Task: estimate the r2SCAN result for the tetragonal P42/nmc phase of HfO2 with Al (3.12% of cation sites) and Y (3.12% of cation sites), charge-balanced by vacancies on 1.56% of the O sublattice (σ = 0, single SQS configuration, Hf30AlYO63) (remark: not checked against measurements; the tetragonal cell is distorted, and is tetragonal only on average).
Answer: shortest pseudocubic lattice parameter 5.078 angstrom, median of the three pseudocubic lattice parameters 5.087 angstrom and largest of the three pseudocubic cell lengths 5.205 angstrom

Q: What does harmonic transition-state theory on r2SCAN+rVV10//rev-vdW-DF2 give for the reaction Ru(PhEt)(chd)* → Ru(chd)* + PhEt* on Ru(0001) precovered with 7.5 O per nm² (1.59 nm² cell, PhEt: ethylbenzene, chd: 1,3-cyclohexadiene) (remark: the same calculation in rev-vdW-DF2 missed its lab check on clean surfaces' barriers; any barrier to entering the layer is left out; may be too fast, as any rise to the separated fragments isn't counted)?
A: The log10 of the probability of reaction per impinging gas molecule at 300 °C, provided the layer does not block it is -3.5.

Q: What does LC-ωPBE-D3(BJ)/SMD//B3LYP-D4 give for neutral aqueous hydrolysis of Zr(OH)3–OZr(OH)3 (a cluster mimicking ZrO2) at the Zr–O bond (+3 explicit H2O, pure H2O, hydrolysis) (remark: this method missed its lab check; the metal has fewer neighbors than in many solids, so may react far more easily than its film; the metal may hold too few waters; ωB97M-V's barriers on metals are below measured ones; forms with a further bridge, which can be much lower, were left out)?
A: The maximum Gibbs energy rise from the reactants or any minimum to a later transition state at 25 °C is 51.5 kJ mol⁻¹ and the decadic logarithm of the Eyring–Polanyi rate per bond in s⁻¹ at 25 °C in neat water is 3.8.

Q: What does HSE06 give for a regular Si-O bond near the interface of SiO2 on 4H-SiC(11-20) (0.2 Å into the 4H-SiC from interface 1, total charge 0, reaction: Si-O + H2O → Si-OH + H-O) (remark: one path at one site in one model; may include a change elsewhere in the stack; the products have a lower arrangement; not checked against measurements)?
A: The reverse barrier is 1.38 eV and the reaction energy ΔE_r (E_FS − E_IS) is 2.00 eV.

Task: estimate the ωB97X-D3(BJ) result for gaseous Zr(OMe)4(NCMe)⁺ (doublet, cation of: (acetonitrile)tetramethoxozirconium).
Answer: maximum bond angle θ(O-Zr-O) 120 °

Task: estimate the HSE06 result for the vacancy-arsenic pair (V_{Ga}–As_{Ga}) in As1 Ga1 (charge 0, spin 1/2, about C1 symmetry, nucleus: As with 3 Ga at 2.42 to 2.45 Å, 3.66 Å from the atom with the most spin) (remark: probably depends on the cell's size; the isotropic part lacks core polarization; in a test radical the isotropic part was over 25% off the all-electron value).
Answer: ⁷⁵As isotropic hyperfine coupling constant a_iso 76.0 MHz and axial hyperfine interaction parameter b for ⁷⁵As (where A∥ = a + 2b) 12.9 MHz

Task: estimate the r2SCAN result for niobium substituting for indium in In1 P1 (overall spin moment 1 μB when the defect charge is +1, 2 μB when it is 0) (remark: such values missed their lab check).
Answer: 0 K emission peak width (FWHM) for capture of a CBM electron by the +1 charge state 0.13 eV and spectral width of the emission at T = 0 K (h⁺ capture, initial q = 0) 0.13 eV

Task: estimate the PBEsol ΔSCF on r2SCAN+rVV10 geometries result for an S atom (in OS; bonded to O, and to Ta of the surface) of reacted SOCl2 (split into OS (on Ta) and 2 × Cl (on Ta)) on clean (100) facet of the cubic polymorph of TaN (distorted structure) (θ = 0.65 nm⁻²) (remark: not checked against measurements; the thin slab distorts; the surface is metastable, as it has a lower form; the slab is probably too thin, so it may be 0.4 eV off; other products may be lower).
Answer: E_B(S 2p3/2) + φ(adsorbate-free surface) − E_B(S 2p3/2 of gaseous SOCl2, site bonded to O and 2 Cl) -8.46 eV

Task: estimate the r2SCAN result for an O atom (bonded to 1 Ga and 2 Zn; 3.50 Å from the defect) at an O vacancy with one H 2.3 Å away (charge -1; as H on metal; the missing O was bonded to 2 Ga and 1 Zn; the metals nearest to the vacant site are Ga at 1.6 Å, Ga at 1.8 Å, Zn at 2.5 Å, Zn at 2.9 Å and Zn at 3.3 Å) in amorphous Ga-Zn oxide (Ga:Zn = 1:5) (remark: such values missed their lab check; a learned potential made the glass; metals trap two of the electrons, and in HSE06 such forms are almost never as stable as charge +1).
Answer: ¹⁷O QCC (C_Q) 5.81 MHz and η_Q 0.26

Q: What does B3LYP-D4/C-PCM give for the second intermediate in the aqueous cleavage of the Sn-O bond of Sn(OH)3-OSn(OH)3 (a cluster model of SnO2) by HF2⁻ (4 further explicit waters, etchant at 1 mol/L, a path on which the metal first binds the new group; at this point: with the bond whole and a new group other than water on the metal)?
A: The tin–oxygen separation along the bond to the leaving group is 2.149 angstrom.

Task: estimate the r2SCAN result for yttrium substituting for rhodium in Al1 Rh1 [Pm-3m].
Answer: Bader charge on Y 1.29 e, atomic magnetic moment of yttrium 0 Bohr magnetons, V_rel 16.5 Å^3, minimum Y-Al distance 2.77 angstrom and minimum Y-Rh distance 2.96 angstrom

Task: estimate the HSE06 + transition-state theory with r2SCAN prefactors result for substitutional F on the O site in amorphous Ga-Zn-O (Ga:Zn = 5:1) (averaged across sites) (remark: a learned potential made the glass; not checked against measurements; a lower hop is often missed; one hop doesn't show how mobile it is).
Answer: log10 of the F hopping rate in s⁻¹ over the lowest barrier, charge state +1, at 100 °C -4.1, log10 of the F hopping rate in s⁻¹ over the lowest barrier, charge state +1, at 250 °C 0.9 and log10 of the F hopping rate in s⁻¹ over the lowest barrier, charge state +1, at 400 °C 3.6

Task: estimate the HSE06 result for a silver interstitial defect in ordered Mg0.75Cd0.25Te [P-43m] (ordered compound, μ_i set to the pure elements) (remark: a lower state may be missing; not checked against measurements).
Answer: defect formation energy at mid-gap 0.67 eV, energetically most favorable charge state, Fermi level halfway between VBM and CBM 1 e and defect formation energy at the valence band maximum (q = +1) -0.71 eV

Q: What does TASK give for oxygen vacancy near the a-SiO2/a-InGaZnO4 interface (a-InGaZnO4 side of interface 1, d = 0.8 Å) (remark: one site in one model; the glass itself may hold the carrier; includes a wider rearrangement of the stack; an unsure charge correction; a lower structure may be missing; the same calculation in HSE06 missed its lab check)?
A: The Fermi level above the amorphous InGaZnO4 VBM at which charge states +2 and 0 have equal formation energy is 2.25 eV.

Q: What does r2SCAN give for an O atom (bonded to 2 In and 2 Zn at 1.97 to 2.28 Å) in amorphous InGaZnO_x (In/Ga/Zn molar ratio 2/1/3) (non-defective cell, melt-quench realization 5) (remark: such values missed their lab check; a learned potential made the glass)?
A: The ¹⁷O QCC (C_Q) is -3.38 MHz and the η_Q is 0.83.

Task: estimate the G0W0@ωB97X-D3(BJ)//ωB97X-D3(BJ) result for gaseous S(OEt)2 (name: diethoxosulfur) (remark: not checked against measurements).
Answer: vertical ionization energy from occupied level 14 (counted from the HOMO, degenerate levels as one) 20.8 eV, vertical ionization energy from occupied level 15 (counted from the HOMO, degenerate levels as one) 21.6 eV, vertical ionization energy from occupied level 16 (counted from the HOMO, degenerate levels as one) 24.4 eV, vertical ionization energy from occupied level 17 (counted from the HOMO, degenerate levels as one) 24.9 eV, vertical ionization energy from occupied level 18 (counted from the HOMO, degenerate levels as one) 31.4 eV and vertical ionization energy from occupied level 19 (counted from the HOMO, degenerate levels as one) 32.7 eV

Q: What does HISS give for the nitrogen vacancy with an added fluorine atom near the interface of Si3N4 deposited on the polar faces of GaN (Ga-face (0001) GaN/a-Si3N4 interface 1, 1.2 Å into the Si3N4) (remark: one site in one model; the same calculation in HSE06 missed its lab check)?
A: The ε(+2/0) − E_VBM, GaN is 2.76 eV.

Task: estimate the HSE06 on r2SCAN geometries result for a Zn atom (with a share of the trapped electrons; neighbours O at 1.92, 2.01 and 2.01 Å; nearest metal In at 2.52 Å; 1.91 Å from the defect) at an O vacancy with one H 3.5 Å away (charge -1; as H on metal; the missing O was bonded to 1 In and 3 Zn; the metals nearest to the vacant site are In at 1.6 Å, Zn at 1.9 Å, Zn at 2.6 Å, Zn at 2.6 Å and Zn at 3.0 Å) in amorphous In-Zn oxide (In:Zn = 1:5) (remark: such values missed their lab check; a learned potential made the glass; metals trap two of the electrons, and in HSE06 such forms are almost never as stable as charge +1; includes a lasting rearrangement of the glass; the sign means little, as η is near 1).
Answer: C_Q(⁶⁷Zn) 13.3 MHz and η_Q 0.99

Q: What does r2SCAN+rVV10 on r2SCAN geometries give for interstitial La in amorphous Y2O3 (q = +3, mean over supercells) (remark: not checked against measurements; a learned potential made the glass; may be too low, as a lower state was found; a lower path may be missing)?
A: The energy barrier to migrate 10 Å from the most stable site is 5.26 eV.

Task: estimate the r2SCAN-D4/SMD//B3LYP-D4 with no outer waters result for the aqueous conversion of [Ca(H2SiO4)(H2O)6] (capped octahedral, singlet, ligand bound by 1 O, protonated at O ×2) to [Ca(H3SiO4)(OH)(H2O)5] (pentagonal bipyramidal, singlet, ligand bound by 1 O, protonated at O ×3) (balanced by liquid water; ligand, in any protonation state: silicate) (remark: not checked against measurements).
Answer: Gibbs energy change under standard-state conditions at 25 °C 1.4 kJ mol⁻¹

Q: What does r2SCAN give for a Zn atom (bonded to 4 O; 2.67 Å from the defect) at interstitial H (charge -1; as a hydroxyl; nearest metals Ga at 2.5 Å, Zn at 2.6 Å, Ga at 2.7 Å, Zn at 2.7 Å and Zn at 2.7 Å) in amorphous Ga-Zn-O with Ga:Zn = 1:2 (remark: not checked against measurements; a learned potential made the glass; metals trap two of the electrons, and in HSE06 such forms are almost never as stable as charge +1; without the cell's charged background, about 0.2 eV higher per unit of positive charge; with the core hole its sign may differ)?
A: The initial-state Zn 1s core-level shift (CLS) from the mean Zn binding energy in the defect-free film is -0.10 eV and the defect-induced initial-state shift in the Zn 1s binding energy of the same atom is 0.30 eV.

Task: estimate the r2SCAN on HSE06 geometries result for the scandium-iron pair (Sc_{Ga}–Fe_{Ga}) in Ga1 N1 (0 charge state, S = 5/2, symmetry close to C1).
Answer: spin population summed over all Fe atoms 3.97 electrons, spin population summed over all Ga atoms 0.12 electrons, spin population summed over all N atoms 0.88 electrons and spin population summed over all Sc atoms 0.03 electrons

Q: What does r2SCAN+rVV10 give for the band of the symmetric N-H stretch of weakly hydrogen-bonded NH2 bonded to Si (one mode per cell) at the reacting site after the step N-H* + Ru(EtCp)(dmpd) → N-Ru(EtCp)* + Hdmpd (dmpd = 2,4-dimethylpentadienyl) on β-Si3N4(0001) covered with NH2 (6.0 nm⁻²) and NH (6.0 nm⁻²) (cell area 1.5 nm²) (remark: such values missed their lab check in r2SCAN+rVV10; the product may have lower forms)?
A: The ν̃_harm is 3451 cm^-1 and the ω_harm (D in place of H) is 2498 cm^-1.

Q: What does r2SCAN on r2SCAN+rVV10 geometries give for an N atom (bonded to 2 C and Si) of intact adsorbed SiH(NMe2)3 on clean anatase TiO2(101) (θ = 0.86 nm⁻²) (remark: at best metastable, as a reacted form is lower)?
A: The N Bader charge (ground state) is -1.59 e, the q_Bader(N) with the core hole (hole charge included) is -1.34 e and the change in adsorbate Bader electron population from the ground state to the core-hole state (overestimates electron transfer) is 0.12.